First-principles data

Calculations on a complex of a substitutional Mg impurity at the Hf site and a substitutional Ti impurity at the Hf site in baddeleyite-type HfO2 (charge -1, spin 1/2, about C1 symmetry, nucleus: Hf with 7 O at 2.03 to 2.23 Å, 2.17 Å from the atom with the most spin) with r2SCAN on HSE06 geometries (remark: this charge is never the stable one; the isotropic part lacks core polarization) yield an isotropic ¹⁷⁷Hf hyperfine coupling a of -18.7 MHz and an axial ¹⁷⁷Hf hyperfine coupling b (A∥ = a + 2b) of -0.74 MHz.